Simulation summary

Calculations on a neutral Ca vacancy defect (Vac_{Ca}) in Ca2HfO4 (No. 55) (Ca-rich) with DFT (r2SCAN) yield a defect formation enthalpy ΔHf of 9.44 eV.

Calculations on a neutral Si vacancy defect (Vac_{Si}) in topaz (Al2SiO4F2) (Si-rich) with DFT (r2SCAN) yield a defect formation enthalpy ΔHf of 15.68 eV.

Calculations on a neutral Sr vacancy defect (Vac_{Sr}) in SrNi2P2 (No. 139) (Sr-rich) with DFT (r2SCAN) yield a defect formation enthalpy ΔHf of 3.37 eV.

With r²SCAN+U, we obtain for a neutral Mn vacancy defect (Vac_{Mn}) in Mn2(PO4)Cl (No. 33) (site 4a at 0.12 0.1 0, Mn-rich) a defect formation enthalpy ΔHf of 5.70 eV.

Calculations on a neutral Ca vacancy defect (Vac_{Ca}) in Ca3SiO (No. 74) (site 8g at 0.25 0.52 0.25, Ca-rich) with DFT (r2SCAN) yield a defect formation enthalpy ΔHf of 1.43 eV.

Calculations on a neutral O vacancy in CrVO4-type TiPO4 (Cmcm) (site 8f at 0 0.24 0.05, O-rich) with r²SCAN+U yield a defect formation enthalpy ΔHf of 4.95 eV.

Calculations on a neutral In vacancy in Sr2InTaO6 (P21/c) (In-rich) with DFT (r2SCAN) yield a defect formation enthalpy ΔHf of 8.53 eV.

With DFT (r2SCAN), we obtain for a neutral O vacancy defect (Vac_{O}) in Ba3Nb16O23 (No. 65) (site 4j at 0 0.1 0.5, O-rich) a defect formation enthalpy ΔHf of 5.51 eV.

Calculations on a neutral Pd vacancy defect (Vac_{Pd}) in SrPdP (No. 194) (Pd-rich) with DFT (r2SCAN) yield a defect formation enthalpy ΔHf of 1.35 eV.

With DFT (r2SCAN), we obtain for a neutral Se vacancy defect (Vac_{Se}) in Dy(SeO3)Cl (No. 62) (Se-rich) a defect formation enthalpy ΔHf of 5.74 eV.

Calculations on a neutral Pb vacancy in PbTi2O6 (C2/m) (Pb-rich) with DFT (r2SCAN) yield a defect formation enthalpy ΔHf of 6.46 eV.

With DFT (r2SCAN), we obtain for a neutral vacancy (Vac_{Fe}) in fcc Fe (Fe-rich) a defect formation enthalpy ΔHf of 1.67 eV. Measurements on Fe (γ (fcc), Fm-3m) find a vacancy formation energy of 1.54 eV (positron Doppler broadening).

With DFT (r2SCAN), we obtain for a neutral Nb vacancy defect (Vac_{Nb}) in Nb5Si3B (No. 193) (site 4d at 1/3 2/3 0, Nb-rich) a defect formation enthalpy ΔHf of 2.17 eV.

Calculations on a neutral Ga vacancy in hexagonal GaTe (P63/mmc) (Ga-rich) with r²SCAN+rVV10 yield a defect formation enthalpy ΔHf of 1.72 eV.

With DFT (r2SCAN), we obtain for a neutral Ir vacancy defect (Vac_{Ir}) in ErIrGa (No. 62) (Ir-rich) a defect formation enthalpy ΔHf of 2.04 eV.

Calculations on a neutral Pt vacancy in NiAs-type PtSb (P63/mmc) (Pt-rich) with DFT (r2SCAN) yield a defect formation enthalpy ΔHf of 0.67 eV.

Calculations on a neutral Pt vacancy defect (Vac_{Pt}) in NbPt3 (No. 59) (site 2b at 0.25 0.75 0.16, Pt-rich) with DFT (r2SCAN) yield a defect formation enthalpy ΔHf of 1.41 eV.

With DFT (r2SCAN), we obtain for a neutral Sn vacancy in Zn2SnGeN4 (I-4) (Sn-rich) a defect formation enthalpy ΔHf of 6.70 eV.

With DFT (r2SCAN), we obtain for a neutral Co vacancy defect (Vac_{Co}) in ZrCoSi (No. 62) (Co-rich) a defect formation enthalpy ΔHf of 1.86 eV.

Calculations on a neutral Si vacancy defect (Vac_{Si}) in NiPt3Si4 (No. 11) (site 2e at 0.82 0.25 0.04, Si-rich) with DFT (r2SCAN) yield a defect formation enthalpy ΔHf of 0.28 eV.

Calculations on a neutral S vacancy in Ag2MgSnS4 (I-4) (S-rich) with DFT (r2SCAN) yield a defect formation enthalpy ΔHf of 2.04 eV.

Calculations on a neutral O vacancy defect (Vac_{O}) in palmierite-type Ba3Nb2O8 (site 6c at 0 0 0.32, O-rich) with DFT (r2SCAN) yield a defect formation enthalpy ΔHf of 5.76 eV.

With DFT (r2SCAN), we obtain for a neutral Ti vacancy defect (Vac_{Ti}) in orthorhombic Gd2TiO5 (Ti-rich) a defect formation enthalpy ΔHf of 14.32 eV.

With DFT (r2SCAN), we obtain for a neutral Zr vacancy defect (Vac_{Zr}) in Zr5Sn3P (No. 193) (site 4d at 1/3 2/3 0, Zr-rich) a defect formation enthalpy ΔHf of 2.64 eV.

With DFT (r2SCAN), we obtain for a neutral Ba vacancy defect (Vac_{Ba}) in Ba4Ru3O10 (No. 64) (site 8f at 0 0.04 0.36, Ba-rich) a defect formation enthalpy ΔHf of 5.70 eV.

With DFT (r2SCAN), we obtain for a neutral Ge vacancy defect (Vac_{Ge}) in Fe6Ge5 (No. 12) (site 4i at 0.15 0 0.11, Ge-rich) (remark: ends as Fe on Ge's site beside a vacancy of Fe) a defect formation enthalpy ΔHf of 0.46 eV.

Calculations on a neutral Ti vacancy defect (Vac_{Ti}) in hexagonal TiB2 (Ti-rich) with DFT (r2SCAN) yield a defect formation enthalpy ΔHf of 5.43 eV.

With DFT (r2SCAN), we obtain for a neutral Cr vacancy in Cr2AlC MAX phase (P63/mmc) (Cr-rich) a defect formation enthalpy ΔHf of 2.29 eV.

Calculations on a neutral Ru vacancy in YRu4Sn6 (I-42m) (Ru-rich) with DFT (r2SCAN) yield a defect formation enthalpy ΔHf of 0.60 eV.

Calculations on a neutral Bi vacancy defect (Vac_{Bi}) in Bi2Ru2O7 (No. 227) (Bi-rich) with DFT (r2SCAN) (remark: Another defect let the crystal relax to a form that is 3 meV per atom lower, so the crystal may be unstable, though in a metal so small a gain may come from the sampling of k-points) yield a defect formation enthalpy ΔHf of 0.96 eV.

Calculations on a neutral S vacancy defect (Vac_{S}) in chalcopyrite CuBS2 (S-rich) with DFT (r2SCAN) (remark: ends as Cu on S's site beside a vacancy of Cu) yield a defect formation enthalpy ΔHf of 3.06 eV.

With DFT (r2SCAN), we obtain for a neutral Al vacancy defect (Vac_{Al}) in Ba3Al2Sn2 (No. 71) (Al-rich) a defect formation enthalpy ΔHf of 1.46 eV.